DFT results

| formula | case | theory | remark | Cu 2p3/2 binding energy (referenced to the Fermi level, calibrated to one measured line) [eV] | Cu 2p3/2 binding energy shift relative to the substrate peak [eV] |
|---|---|---|---|---|---|
| bare Cu(111) slab | surface Cu atom (bonded to 9 Cu, and to F of the adsorbate; level with the adsorbate-free surface's top heavy atom; one of 6 alike) beside reacted SF6 (split into F3S (with no bond to the surface) and 3 × F (on Cu)), areal coverage of 1.14 per square nanometer | RPBE ΔSCF on r2SCAN+rVV10 geometries | its lab check passed, but had no case like this; other products may be lower | 932.41 | -0.40 |